DFT results

Compound, Case, Method, Remark, "Transition-state energy relative to that on the clean surface, both referenced to the gas phase [eV]"
surface reaction SiH₃N(CH₃)₂(a) → N(CH₃)₂(a) + SiH₃(a) on Si-terminated Mo₃Si(110) with Br preadsorbed at 7.4 atoms nm⁻², in-plane cell area 1.35 nm², rev-vdW-DF2, this method missed its lab check on clean surfaces' barriers; it binds differently on the clean surface, 3.50
N₂H₄* → NH₂NH* + H* on Mo(321) already carrying 3.0 × 10¹⁴ (CH₃)₃CN/cm², in-plane cell area 1.67 nm², r2SCAN+rVV10//rev-vdW-DF2, the same calculation in rev-vdW-DF2 missed its lab check on clean surfaces' barriers; the layer has a lower arrangement that the search missed; the search may have missed a lower arrangement of the layer; the clean surface's cell may differ in width, 0.22
the reaction HCOOH* → COOH* + H* on Ru(0001) precovered with 1.3 hfac per nm², "1.59 nm² cell, hfac: hexafluoroacetylacetonate", r2SCAN+rVV10//rev-vdW-DF2, the same calculation in rev-vdW-DF2 missed its lab check on clean surfaces' barriers; the clean surface's cell may differ in width, -0.13
Cl transfer to the surface (SiHCl₃* → SiHCl₂* + Cl*) on the Si-terminated TaSi₂(10-12) slab with a preadsorbed I layer of 6.5 atoms nm⁻², in-plane cell area 1.53 nm², rev-vdW-DF2, "this method missed its lab check on clean surfaces' barriers; the surface itself rearranges; the layer rearranges into a higher form than its reference, and a lower one may exist; the search may have missed a lower arrangement of the layer; it binds differently on the clean surface", 2.33
the reaction SiHCl3* → SiHCl2* + Cl* on Ni/Si-terminated NiSi(111) precovered with 1.9 dmap per nm², "1.54 nm² cell, dmap: 1-dimethylamino-2-propoxide", rev-vdW-DF2, this method missed its lab check on clean surfaces' barriers; the layer has a lower arrangement that the search missed; the clean surface was searched harder than the layer; the saddle is mainly another motion than the bond's breaking; the clean surface's cell may differ in width, -0.22
H loss from adsorbed Ni(CH₂CHCH₂)₂ to give Ni(CH₂CHCH₂)(CH₂CHCH)* and H* on the Al/Ni termination of NiAl(110) after preadsorption of 2.1 CH₂CHCH₂/nm², in-plane cell area 0.94 nm², optB88-vdW//rev-vdW-DF2, the same calculation in rev-vdW-DF2 missed its lab check on clean surfaces' barriers; it binds differently on the clean surface, 0.05
reaction Ni(CH2CHCH2)(Cp)* → Ni(CH2CCH2)(Cp)* + H* on Ni-terminated δ-Ni2Si(100) (axes b < a < c) precovered with 2.9 N(CH3)2 per nm², in-plane cell area 1.05 nm², r2SCAN+rVV10//rev-vdW-DF2, "the same calculation in rev-vdW-DF2 missed its lab check on clean surfaces' barriers; the layer rearranges into a higher form than its reference, and a lower one may exist; it binds differently on the clean surface", 1.48
the reaction Al(CH3)3* → Al(CH3)2* + CH3* on Al-terminated RuAl(100) precovered with 13.0 F per nm², 1.07 nm² cell, optB88-vdW//rev-vdW-DF2, "the same calculation in rev-vdW-DF2 missed its lab check on clean surfaces' barriers; the surface itself rearranges; the layer rearranges into a higher form than its reference, and a lower one may exist; an earlier saddle may be higher; it binds differently on the clean surface", -0.52
reaction SiH3CH3* → CH3* + SiH3* on Si-terminated MnP-type RhSi(011) (axes b < a < c) precovered with 10.1 F per nm², in-plane cell area 1.58 nm², rev-vdW-DF2, "this method missed its lab check on clean surfaces' barriers; the layer has a lower arrangement that the search missed; the saddle has no imaginary mode on a rigid slab; the surface itself rearranges; counts from the reactant's rearranged layer; the top may be too high, as its layer is in a higher form than the reactant's; may include a further rebuilding of the surface; it binds differently on the clean surface", -0.36
dissociation of adsorbed RuCl₂(CO)₃ into RuCl(CO)₃* and Cl* on the Ru/Si-terminated (110) surface of CsCl-type RuSi at an I precoverage of 4.1 nm⁻², in-plane cell area 0.97 nm², r2SCAN+rVV10//rev-vdW-DF2, the same calculation in rev-vdW-DF2 missed its lab check on clean surfaces' barriers; it binds differently on the clean surface, 2.04
SiH₃CH₃* → SiH₂CH₃* + H* step on Si-terminated CoSi₂(111) at an acetylacetonate (acac) precoverage of 3.4 nm⁻², "1.49 nm² cell, acac: acetylacetonate", r2SCAN+rVV10//rev-vdW-DF2, the same calculation in rev-vdW-DF2 missed its lab check on clean surfaces' barriers; the layer has a lower arrangement that the search missed; the clean surface's cell may differ in width, 0.44
elementary step Ni(CH₂CHCH₂)₂* → Ni(CH₂CHCH₂)(CH₂CCH₂)* + H* on NiSi₂(111) (Si termination) with CH₂CHCH₂ pre-adsorbed at 5.2 per nm², in-plane cell area 1.15 nm², optB88-vdW//rev-vdW-DF2, the same calculation in rev-vdW-DF2 missed its lab check on clean surfaces' barriers; the layer has a lower arrangement that the search missed; the surface itself rearranges; the search may have missed a lower arrangement of the layer; it binds differently on the clean surface, 3.46